Al4Sb3As (P-43m, cubic), yttrium-for-aluminum substitution, chemically ordered alloy / DD-RSH-CAM / only thermodynamically stable charge state: 0.00 e
gas-phase abstraction Ru(C2H5)Cp(CO)2 + F → Ru(CH3CH)Cp(CO)2 + HF / ωB97X-D3(BJ) / Hirshfeld atomic charge of ruthenium in product 1: 0.33 e / length of the newly formed F–H bond in the second product: 0.93 Å / Mayer bond order (MBO) of the newly formed F–H bond in the second product: 0.97 / Hirshfeld atomic charge of F in the second reaction product: -0.22 e